LiSr3RuO6 (R-3c) was studied in r2SCAN, where its magnetization M equals 0.0 μB per atom.
Within r2SCAN, Bi3AuO6 (P2/m, No. 10) is found to have a static k value of 49.